## cadmium zinc sulfide (CdZn2S3) in Cc, no. 9
DFT-r2SCAN results
density ρ: 4.40 g cm⁻³
energy relative to competing phases: 10 meV atom⁻¹
cohesive energy E_c: 3.06 eV atom⁻¹